Calculated properties

K3Sr2TaO6 (space group C2/m) was studied in r²SCAN, where its CBM effective mass equals 0.59 m₀.

Within r²SCAN, SrCrPa2O8 (space group Cmmm) is found to have a CBM effective mass of 7.10 m₀.

Li2Ti2CoIrGe2 (space group P-4m2) was studied in r²SCAN, where its CBM effective mass equals 4.00 m₀.

CsNaThO3 (space group P21/m) was studied in r²SCAN, where its CBM effective mass equals 0.59 m₀.

Ta3Br7 (space group Cmce) was studied in r2SCAN+rVV10, where its CBM effective mass equals 7.40 m₀.

Within r2SCAN+rVV10, beta-gallium(II) sulfide is found to have a CBM effective mass of 0.52 m₀.

Within r2SCAN+rVV10, BaZnCl4 (space group Pbcn) is found to have a CBM effective mass of 0.51 m₀.

Within r²SCAN, Ta2Ru3Ge2 (space group R3m) is found to have a CBM effective mass of 0.34 m₀.

Within r²SCAN, Bi12O16F5 (space group P-1) is found to have a CBM effective mass of 15.00 m₀.

C4H10Cl2N10Zn (space group C2/c) was studied in r2SCAN+rVV10, where its CBM effective mass equals 19.00 m₀.

(H3O)2HfF6 (space group P-3m1) was studied in r2SCAN+rVV10, where its CBM effective mass equals 0.64 m₀.

P2O5 (space group P41212) was studied in r²SCAN, where its CBM effective mass equals 0.53 m₀.

LaBi3Cr4O12 (space group Pm) was studied in r2SCAN+U, where its CBM effective mass equals 1.20 m₀.

Sr2MnSbO6 (space group I4/m) was studied in r2SCAN+U, where its CBM effective mass equals 1.10 m₀.

Within r2SCAN+rVV10, Tl2ZnGeS4 (space group I-42m) is found to have a CBM effective mass of 0.35 m₀.

PuNBr (space group P4/nmm) was studied in r2SCAN+rVV10, where its CBM effective mass equals 3.50 m₀.

NaTlO2 (space group R-3m) was studied in r²SCAN, where its CBM effective mass equals 0.27 m₀.

LaH2At (space group Pmmn) was studied in r²SCAN, where its CBM effective mass equals 0.59 m₀.

Within r2SCAN+rVV10, ordered Cs0.5Li0.5BBr4 (space group R-3) is found to have a CBM effective mass of 1.60 m₀.

Tl3Bi3NpS8 (space group R-3m) was studied in r2SCAN+rVV10, where its CBM effective mass equals 0.24 m₀.

NaLi2BO3 (space group P21/c) was studied in r²SCAN, where its CBM effective mass equals 0.68 m₀.

CsGaH4 (space group P42/nmc) was studied in r²SCAN, where its CBM effective mass equals 0.52 m₀.

RaIr4S8 (space group C2/m) was studied in r²SCAN, where its CBM effective mass equals 1.80 m₀.

Within r²SCAN, ordered Na0.5Li0.5BNH5 (space group P-1) is found to have a CBM effective mass of 1.60 m₀.

Within r2SCAN+rVV10, RbKSiSeS2 (space group C2/m) is found to have a CBM effective mass of 0.89 m₀.

Within r²SCAN, MgRh2SnO6 (space group R3) is found to have a CBM effective mass of 1.60 m₀.

BaCr10O15 (space group Cmce) was studied in r2SCAN+U, where its CBM effective mass equals 9.30 m₀.

Within r²SCAN, Am3NbO6 (space group P21/c) is found to have a CBM effective mass of 30.00 m₀.

Ba2PbB6O12 (space group R-3) was studied in r²SCAN, where its CBM effective mass equals 1.40 m₀.

C6H10N20O6 (space group P-1) was studied in r2SCAN+rVV10, where its CBM effective mass equals 19.00 m₀.

La2HTe2F (space group P-6m2) was studied in r²SCAN, where its CBM effective mass equals 0.42 m₀.

Rb3TlMn2Br8 (space group P-3m1) was studied in r2SCAN+U+rVV10, where its CBM effective mass equals 2.80 m₀.